{"compound": "O vacancy in the vicinity of the a-In₃GaZn₂O₈/a-HfO₂ interface", "system": "0.5 Å into the amorphous In3GaZn2O8 from interface 2, total charge 0, reaction: the O vacancy + H2 → 2 H on its cations", "method": "RPBE", "remark": "one path at one site in one model; may include a change elsewhere in the stack; not checked against measurements", "activation energy of the reverse reaction [eV]": 0.76}